Computed values

| formula | space group | case | theory | WF [eV] |
|---|---|---|---|---|
| WAs(101̄0) surface | No. 186 | 10.5 Å thick | r²SCAN+rVV10 | 4.5 |
| La | - | (0001) film, about 12 Å thick, with Sm for the outermost La | GGA-PBEsol | 3.0 |